Simulation summary

Task: estimate the SG4 result for the Ir8Mo(100) surface (space group I4/mmm) (8.1 Å film) (remark: doubtful: it includes the strain energy of another functional's geometry).
Answer: E_surf 3.51 J/m²

Q: What does hybrid DFT (HSE06) give for the (11-20) surface of Ga5N2PAs2 (space group R3m) (7.3 Å film) (remark: doubtful: it includes the strain energy of another functional's geometry)?
A: The E_surf is 0.24 J/m².

Q: What does PET-OMat-S (machine-learned potential) give for the (110) surface of Ta4WRu (space group P4/mmm) (6.8 Å film)?
A: The E_surf is 2.60 J/m².

Q: What does SevenNet-l3i5 (machine-learned potential) give for the (001) surface of Bi3GaO6 (space group P21/c) (16.2 Å film) (remark: doubtful: the cells may differ in a second way, such as a distortion that only some of them made, so their differences needn't come from the stated change)?
A: The E_surf is 0.65 J/m².

Task: estimate the SCAN+rVV10 result for the (100) surface of Sc2Cu2In (space group P4/mbm) (10.7 Å film) (remark: doubtful: it includes the strain energy of another functional's geometry).
Answer: E_surf 1.77 J/m²

Q: What does DFT (LDA) give for the PbSe2Sn(100) surface (space group Cmmm) (10.6 Å film) (remark: doubtful: it includes the strain energy of another functional's geometry)?
A: The E_surf is 0.51 J/m².

Task: estimate the DFT (r2SCAN) result for the GdP5(001) surface (space group P21/m) (10.4 Å film) (remark: doubtful: the cell's symmetry or starting geometry may have kept it from a lower structure).
Answer: E_surf 1.55 J/m²

Task: estimate the r²SCAN+SOC result for the Ca2Rh(101) surface (space group I4/mcm) (6.9 Å film) (remark: doubtful: it includes the strain energy of another functional's geometry).
Answer: E_surf 0.76 J/m²